SevenNet-0 (machine-learned potential) gives GaYB$_{2}$O$_{6}$ [R-3] a formation energy of -2.66 eV/atom.
HSE06 hybrid DFT gives Mo$_{2}$NbSe$_{2}$Te$_{4}$ [P3m1] (remark: doubtful: it includes the strain energy of another functional's geometry) a formation energy of -0.54 eV/atom.
BEEF-vdW predicts that BiLa$_{6}$SbO$_{6}$ [Cm] (remark: doubtful: it includes the strain energy of another functional's geometry) has a formation energy of -2.87 eV/atom.
SCAN+rVV10 gives SnV$_{2}$HfS$_{8}$ [P2/m] (spins ferromagnetic) (remark: doubtful: it includes the strain energy of another functional's geometry) a formation energy of -1.04 eV/atom.
DFT-LDA gives Cu$_{3}$AgMo$_{2}$Ni$_{2}$ [P4mm] (remark: doubtful: it includes the strain energy of another functional's geometry) a formation energy of 0.12 eV/atom.
PET-OMat-S (machine-learned potential) gives Co4AgPd [P4/mmm] a formation energy of 0.16 eV/atom.
r2SCAN meta-GGA gives caesium lead bromide [I4/mcm] a formation energy of -1.61 eV/atom.
r2SCAN meta-GGA predicts that Zn$_{2}$Ca$_{3}$BaN$_{2}$As$_{2}$ [Pm] has a formation energy of -1.02 eV/atom.